| Formula | Case | Theory | Result |
|---|---|---|---|
| single Cs atom on Se-deficient freestanding monolayer GaSe, one Se atom removed from the top surface | adsorption geometry, approach from the underside | r2SCAN+rVV10 | electrons lost by Cs according to Bader charge analysis 0.89 e; μ_Cs (Hirshfeld) 0.00 μB; net magnetic moment (spin) 1 μB; minimum Cs–Se distance 3.54 angstrom |
| single Cs atom on suspended 1H-MoS2 monolayer with three S-column vacancies surrounding a single ring | at its adsorption site | r2SCAN+rVV10 | electrons lost by Cs according to Bader charge analysis 0.88 e; μ_Cs (Hirshfeld) 0.00 μB; net magnetic moment (spin) 1 μB; minimum Cs–S distance 3.64 angstrom; minimum Cs–Mo distance 4.02 angstrom |